[DFT-r2SCAN] orthorhombic Zr2TaC3 (Pnma): bulk modulus = 265 GPa